Simulation summary

* gaseous CuCp(C2Me2)⁺, doublet, cation of: (2-butyne)(cyclopentadienyl)copper: ωB97X-D3(BJ) q<sub>Hirshfeld</sub>(Cu) 0.52 e, sum of Hirshfeld atomic charges over the C5H5 ligand 0.23 e, Hirshfeld charge on the 2-butyne ligand 0.25 e, Hirshfeld spin density on Cu 0.25, integrated spin density on the cyclopentadienyl moiety (Hirshfeld partitioning) 0.72, Hirshfeld spin population on the 2-butyne ligand 0.04
* gaseous Cu(NEtMe)⁻, doublet, anion of: (ethylmethylamido)copper: ωB97X-D3(BJ) q<sub>Hirshfeld</sub>(Cu) -0.35 e, Hirshfeld charge of the ethylmethylamido group -0.65 e, Hirshfeld spin density on Cu 0.90, Hirshfeld spin on the ethylmethylamide ligand 0.10
* gaseous Cu(OMe)⁻, doublet, anion of: methoxocopper: ωB97X-D3(BJ) q<sub>Hirshfeld</sub>(Cu) -0.37 e, Hirshfeld charge of the OMe group -0.63 e, Hirshfeld spin density on Cu 0.93, methoxido ligand spin population from Hirshfeld analysis 0.07
* gaseous CuCp⁺, doublet, cation of: (cyclopentadienyl)copper: ωB97X-D3(BJ) q<sub>Hirshfeld</sub>(Cu) 0.71 e, sum of Hirshfeld atomic charges over the C5H5 ligand 0.29 e, Hirshfeld spin density on Cu 0.21, integrated spin density on the cyclopentadienyl moiety (Hirshfeld partitioning) 0.79
* gaseous CuF, name: copper monofluoride: ωB97X-D3(BJ) q<sub>Hirshfeld</sub>(Cu) 0.47 e, q<sub>Hirshfeld</sub>(F) -0.47 e
* gaseous Cu(hfac)(vtms), name: (hexafluoroacetylacetonato)(vinyltrimethylsilane)copper: ωB97X-D3(BJ) q<sub>Hirshfeld</sub>(Cu) 0.46 e, Hirshfeld charge on the hexafluoroacetylacetonato ligand -0.46 e, Hirshfeld charge on the vinyltrimethylsilane ligand 0.01 e
* gaseous Cu(NHMe), name: (methylamido)copper: ωB97X-D3(BJ) q<sub>Hirshfeld</sub>(Cu) 0.36 e, Hirshfeld charge on the methylamido ligand -0.36 e
* gaseous CuCl(C2H4), name: chloro(ethylene)copper: ωB97X-D3(BJ) q<sub>Hirshfeld</sub>(Cu) 0.39 e, q<sub>Hirshfeld</sub>(Cl) -0.45 e, Hirshfeld fragment charge q(C2H4) 0.07 e
* gaseous CuCp(C2H4)⁺, doublet, cation of: (cyclopentadienyl)(ethylene)copper: ωB97X-D3(BJ) q<sub>Hirshfeld</sub>(Cu) 0.52 e, sum of Hirshfeld atomic charges over the C5H5 ligand 0.30 e, Hirshfeld fragment charge q(C2H4) 0.18 e, Hirshfeld spin density on Cu 0.20, integrated spin density on the cyclopentadienyl moiety (Hirshfeld partitioning) 0.79, Hirshfeld spin population on the ethylene ligand 0.01
* gaseous Cu(OAc)2⁺, singlet, cation of: bis(acetato)copper: ωB97X-D3(BJ) q<sub>Hirshfeld</sub>(Cu) 0.83 e, Hirshfeld charge on each acetato ligand 0.08 e
* gaseous CuCl(py)⁻, doublet, anion of: chloro(pyridine)copper: ωB97X-D3(BJ) q<sub>Hirshfeld</sub>(Cu) 0.22 e, q<sub>Hirshfeld</sub>(Cl) -0.55 e, Hirshfeld charge on the pyridine ligand -0.67 e, Hirshfeld spin density on Cu 0.03, Hirshfeld spin density on Cl 0.00, Hirshfeld spin population on the pyridine ligand 0.97
* gaseous Cu(OtBu)⁻, doublet, anion of: (tert-butoxo)copper: ωB97X-D3(BJ) q<sub>Hirshfeld</sub>(Cu) -0.34 e, net Hirshfeld charge on the OtBu ligand -0.67 e, Hirshfeld spin density on Cu 0.91, Hirshfeld spin density on the OtBu ligand 0.09
* gaseous Cu(hfac)⁺, doublet, cation of: (hexafluoroacetylacetonato)copper: ωB97X-D3(BJ) q<sub>Hirshfeld</sub>(Cu) 0.93 e, Hirshfeld charge on the hexafluoroacetylacetonato ligand 0.08 e, Hirshfeld spin density on Cu 0.57, Hirshfeld spin population on the hexafluoroacetylacetonato ligand 0.43
* gaseous Cu(acac)(C2H4), name: (acetylacetonato)(ethylene)copper: ωB97X-D3(BJ) q<sub>Hirshfeld</sub>(Cu) 0.46 e, q<sub>Hirshfeld</sub>(acac) -0.42 e, Hirshfeld fragment charge q(C2H4) -0.03 e
* gaseous Cu(allyl)⁺, doublet, cation of: (allyl)copper: ωB97X-D3(BJ) q<sub>Hirshfeld</sub>(Cu) 0.70 e, allyl Hirshfeld charge 0.29 e, Hirshfeld spin density on Cu 0.15, Hirshfeld spin population on the allyl ligand 0.85
* gaseous Cu(acac)(CNMe)⁻, doublet, anion of: (acetylacetonato)(methyl isocyanide)copper: ωB97X-D3(BJ) (remark: the ion is at best metastable) q<sub>Hirshfeld</sub>(Cu) 0.26 e, q<sub>Hirshfeld</sub>(acac) -0.64 e, Hirshfeld charge on the methyl isocyanide ligand -0.62 e, Hirshfeld spin density on Cu 0.16, Hirshfeld spin population on the acetylacetonato ligand 0.02, Hirshfeld spin population on the methyl isocyanide ligand 0.83
* gaseous CuCp(NCMe)⁺, doublet, cation of: (acetonitrile)(cyclopentadienyl)copper: ωB97X-D3(BJ) q<sub>Hirshfeld</sub>(Cu) 0.52 e, sum of Hirshfeld atomic charges over the C5H5 ligand 0.23 e, Hirshfeld charge on the acetonitrile ligand 0.25 e, Hirshfeld spin density on Cu 0.25, integrated spin density on the cyclopentadienyl moiety (Hirshfeld partitioning) 0.73, Hirshfeld spin population on the acetonitrile ligand 0.02
* gaseous Cu(acac)(SMe2)⁺, doublet, cation of: (acetylacetonato)(dimethyl sulfide)copper: ωB97X-D3(BJ) q<sub>Hirshfeld</sub>(Cu) 0.65 e, q<sub>Hirshfeld</sub>(acac) -0.04 e, Hirshfeld charge on the dimethyl sulfide ligand 0.38 e, Hirshfeld spin density on Cu 0.62, Hirshfeld spin population on the acetylacetonato ligand 0.32, Hirshfeld spin population on the dimethyl sulfide ligand 0.06
* gaseous CuH(dmap)⁻, singlet, anion of: (1-dimethylamino-2-propoxo)hydridocopper: ωB97X-D3(BJ) q<sub>Hirshfeld</sub>(Cu) 0.00 e, Hirshfeld charge of the lone H atom attached to the central Cu atom -0.34 e, Hirshfeld charge on the 1-dimethylamino-2-propoxo ligand -0.66 e
* gaseous Cu(nacnac)(NH3)⁺, doublet, cation of: ammine(N,N'-dimethyl-2,4-pentanediiminato)copper: ωB97X-D3(BJ) q<sub>Hirshfeld</sub>(Cu) 0.35 e, Hirshfeld charge on the N,N'-dimethyl-2,4-pentanediiminato ligand 0.42 e, Hirshfeld fragment charge of the coordinated ammonia molecule 0.23 e, Hirshfeld spin density on Cu 0.05, Hirshfeld spin population on the N,N'-dimethyl-2,4-pentanediiminato ligand 0.95, Hirshfeld ρ<sub>spin</sub>(NH3) 0.00
* gaseous Cu(CNMe), name: (methyl isocyanide)copper: ωB97X-D3(BJ) q<sub>Hirshfeld</sub>(Cu) -0.12 e, Hirshfeld charge on the methyl isocyanide ligand 0.12 e, Hirshfeld spin density on Cu 0.93, Hirshfeld spin population on the methyl isocyanide ligand 0.07
* gaseous CuS⁺, triplet, cation of: copper monosulfide: ωB97X-D3(BJ) q<sub>Hirshfeld</sub>(Cu) 0.70 e, q<sub>Hirshfeld</sub>(S) 0.29 e, Hirshfeld spin density on Cu 0.20, Hirshfeld spin density on S 1.80
* gaseous Cu(N2)⁻, singlet, anion of: (dinitrogen)copper: ωB97X-D3(BJ) q<sub>Hirshfeld</sub>(Cu) -0.97 e, Hirshfeld charge on the dinitrogen ligand -0.03 e
* gaseous Cu(OAc)⁺, doublet, cation of: (acetato)copper: ωB97X-D3(BJ) q<sub>Hirshfeld</sub>(Cu) 0.92 e, Hirshfeld charge on the acetato ligand 0.08 e, Hirshfeld spin density on Cu 0.44, Hirshfeld spin population on the acetato ligand 0.56